Computed values

Ga2Ti2O7 [C2/m], compare: mixture | BEEF-vdW against the same mixture relaxed again | BEEF-vdW decomposition energy ΔE<sub>d</sub> (compound minus competing-phase mixture): 29 meV/atom